{"compound": "hydroxylated m-HfO₂(1̄11) with terminal and bridging OH coverages of 2.3 and 2.3 nm⁻²", "system": "Ge atom (bonded to 4 Cl, and to 2 O of the surface) of intact adsorbed GeCl4, surface coverage 0.76 nm⁻²", "method": "PBEsol ΔSCF on r2SCAN+rVV10 geometries", "remark": "not checked against measurements; a 3p hole stands in for the 3d one; at best metastable, as a reacted form is lower", "core-level Ge 3d5/2 binding-energy shift (relative to Ge bonded to 4 Cl in gaseous GeCl4) [eV]": -2.59}